DFT results

compound, symmetry, method, result
Mn2HgCs3Cl9, "R-3m, #166", r2SCAN+U+rVV10, electron density of states mass 0.67 m_e; effective density of conduction states at 300 K 1.4e+19 per cm³; distance to the next conduction band of its spin 1.71 eV; hole mass 5.1 m_e; hole density of states mass 11 m_e; effective density of valence states at 300 K 9.4e+20 per cm³
C10H18Cl2O2, "P21, #4", r2SCAN+rVV10, electron density of states mass 4.5 m_e; effective density of conduction states at 300 K 2.4e+20 per cm³; distance to the next conduction band 0.16 eV; hole mass 8.6 m_e; hole density of states mass 8.3 m_e; effective density of valence states at 300 K 6e+20 per cm³
ScCo2RbCl8, "C2/m, #12", r2SCAN+U+rVV10, electron density of states mass 13 m_e; effective density of conduction states at 300 K 1.1e+21 per cm³; distance to the next conduction band of its spin 0.05 eV; hole mass 12 m_e; hole density of states mass 13 m_e; effective density of valence states at 300 K 1.2e+21 per cm³
PuNa2KBr6, "R3, #146", r2SCAN+rVV10, electron density of states mass 25 m_e; effective density of conduction states at 300 K 3.1e+21 per cm³; distance to the next conduction band of its spin 0.00 eV; distance to the conduction bottom of the other spin 1.68 eV; hole density of states mass 22 m_e; effective density of valence states at 300 K 2.6e+21 per cm³
Rb2Al2O(AsO4)2, P-1, DFT (r2SCAN), electron density of states mass 0.49 m_e; effective density of conduction states at 300 K 8.7e+18 per cm³; distance to the next conduction band 1.88 eV; hole mass 8.3 m_e; hole density of states mass 9.9 m_e; effective density of valence states at 300 K 7.9e+20 per cm³
CuSr2F6, "I4/mmm, #139", DFT (r2SCAN), electron density of states mass 7.3 m_e; effective density of conduction states at 300 K 5e+20 per cm³; distance to the next conduction band of its spin 3.07 eV; hole mass 1.6 m_e; hole density of states mass 3.4 m_e; effective density of valence states at 300 K 1.6e+20 per cm³
lithiophilite (lithium manganese phosphate), -, r2SCAN+U, electron density of states mass 0.54 m_e; effective density of conduction states at 300 K 1e+19 per cm³; distance to the next conduction band of its spin 0.64 eV; hole mass 6.4 m_e; hole density of states mass 8.6 m_e; effective density of valence states at 300 K 6.3e+20 per cm³
PuHICl, "R3m, #160", r2SCAN+rVV10, electron density of states mass 22 m_e; effective density of conduction states at 300 K 2.6e+21 per cm³; distance to the next conduction band of its spin 0.00 eV; hole mass 38 m_e; hole density of states mass 19 m_e; effective density of valence states at 300 K 2.1e+21 per cm³
LuRbP2S6, "P-1, #2", DFT (r2SCAN), electron density of states mass 3.0 m_e; effective density of conduction states at 300 K 1.3e+20 per cm³; distance to the next conduction band 0.15 eV; hole mass 2.2 m_e; hole density of states mass 3.8 m_e; effective density of valence states at 300 K 1.8e+20 per cm³
barium metasilicate (BaSiO3), "P212121, #19", DFT (r2SCAN), electron density of states mass 0.44 m_e; effective density of conduction states at 300 K 7.4e+18 per cm³; distance to the next conduction band 1.00 eV; hole mass 6.1 m_e; hole density of states mass 10 m_e; effective density of valence states at 300 K 8.3e+20 per cm³
TlNaRb2P2, "Ibam, #72", r2SCAN+rVV10, electron density of states mass 0.24 m_e; effective density of conduction states at 300 K 3e+18 per cm³; distance to the next conduction band 0.07 eV; hole mass 0.96 m_e; hole density of states mass 1.3 m_e; effective density of valence states at 300 K 3.8e+19 per cm³
MnN4H8Cl2, C2/m, r2SCAN+rVV10, electron density of states mass 3.6 m_e; effective density of conduction states at 300 K 1.7e+20 per cm³; distance to the next conduction band of its spin 0.01 eV; hole mass 27 m_e; hole density of states mass 17 m_e; effective density of valence states at 300 K 1.8e+21 per cm³
yttrium oxybromide (YOBr), "P4/nmm, #129", r2SCAN+rVV10, electron density of states mass 0.71 m_e; effective density of conduction states at 300 K 1.5e+19 per cm³; distance to the next conduction band 0.33 eV; hole mass 1.7 m_e; hole density of states mass 1.8 m_e; effective density of valence states at 300 K 5.9e+19 per cm³
PtZnF6, "R-3, #148", DFT (r2SCAN), electron density of states mass 6.2 m_e; effective density of conduction states at 300 K 3.9e+20 per cm³; distance to the next conduction band 0.44 eV; hole mass 3.9 m_e; hole density of states mass 8.3 m_e; effective density of valence states at 300 K 6e+20 per cm³
PuHo3Tl4S8, "R-3m, #166", r2SCAN+rVV10, electron density of states mass 11 m_e; effective density of conduction states at 300 K 8.5e+20 per cm³; distance to the next conduction band of its spin 0.01 eV; hole density of states mass 14 m_e; effective density of valence states at 300 K 1.3e+21 per cm³; distance to the next valence band of its spin 0.11 eV
SnPuHgCl6, "P312, #149", r2SCAN+rVV10, electron density of states mass 3.3 m_e; effective density of conduction states at 300 K 1.5e+20 per cm³; distance to the next conduction band of its spin 0.66 eV; hole mass 2.3 m_e; hole density of states mass 2.5 m_e; effective density of valence states at 300 K 9.8e+19 per cm³
Am3CmZr4O14, R-3m, DFT (r2SCAN), electron density of states mass 15 m_e; effective density of conduction states at 300 K 1.4e+21 per cm³; distance to the next conduction band of its spin 0.00 eV; distance to the conduction bottom of the other spin 1.01 eV; hole mass 4.8 m_e; hole density of states mass 6.7 m_e
Ba4FeTi2O10, Cmce, r2SCAN+U, electron density of states mass 2.2 m_e; effective density of conduction states at 300 K 8.3e+19 per cm³; distance to the next conduction band of its spin 0.00 eV; distance to the conduction bottom of the other spin 0.29 eV; hole mass 13 m_e; hole density of states mass 9.2 m_e
CdLiNa2Br5, "Cmc21, #36", r2SCAN+rVV10, electron density of states mass 0.34 m_e; effective density of conduction states at 300 K 5.1e+18 per cm³; distance to the next conduction band 0.74 eV; hole mass 1.6 m_e; hole density of states mass 3.4 m_e; effective density of valence states at 300 K 1.6e+20 per cm³
CoNa2H5, "P4/mmm, #123", DFT (r2SCAN), electron density of states mass 2.6 m_e; effective density of conduction states at 300 K 1.1e+20 per cm³; distance to the next conduction band 3.40 eV; hole mass 13 m_e; hole density of states mass 46 m_e; effective density of valence states at 300 K 7.8e+21 per cm³
lanthanum oxyiodide (LaOI), "P4/nmm, #129", r2SCAN+rVV10, electron density of states mass 1.2 m_e; effective density of conduction states at 300 K 3.1e+19 per cm³; distance to the next conduction band 0.41 eV; hole mass 1.1 m_e; hole density of states mass 2.7 m_e; effective density of valence states at 300 K 1.1e+20 per cm³
C21H28N2O6, "P1, #1", r2SCAN+rVV10, electron density of states mass 12 m_e; effective density of conduction states at 300 K 1.1e+21 per cm³; distance to the next conduction band 1.05 eV; hole mass 2.2 m_e; hole density of states mass 5.7 m_e; effective density of valence states at 300 K 3.4e+20 per cm³
C12H18Cd3N12O2S4, P-1, r2SCAN+rVV10, electron density of states mass 2.1 m_e; effective density of conduction states at 300 K 7.4e+19 per cm³; distance to the next conduction band 0.10 eV; hole mass 5.7 m_e; hole density of states mass 5.2 m_e; effective density of valence states at 300 K 2.9e+20 per cm³
NpLaRb2O6, "Fm-3m, #225", DFT (r2SCAN), electron density of states mass 48 m_e; effective density of conduction states at 300 K 8.3e+21 per cm³; distance to the next conduction band 0.82 eV; hole mass 1.7 m_e; hole density of states mass 4.8 m_e; effective density of valence states at 300 K 2.6e+20 per cm³